one-shot HSE06 on r²SCAN+rVV10 orbitals and geometries run on M-phase (P21/c) Hf0.5Zr0.5O2 (-111) film with 6 layers of metal ions and vacuum on both sides, Hf and Zr in alternate planes, bare, doped with 1 Sr for Hf and 1 O vacancy per 44 Å² cell, dopants in the outermost cation layer (remark: not checked against measurements) finished: ΔE_sol (host + rock-salt SrO → doped host + monoclinic HfO2) = -0.935 eV per Sr
one-shot HSE06 on r²SCAN+rVV10 orbitals and geometries run on a free-standing (-111) film of 6 cation layers cut from monoclinic (P21/c) ZrO2, bare, doped with 1 Sr for Zr and 1 O vacancy per 44 Å² cell, dopants in the outermost cation layer (remark: not checked against measurements) finished: ΔE_sol (host + rock-salt SrO → doped host + monoclinic ZrO2) = -0.937 eV per Sr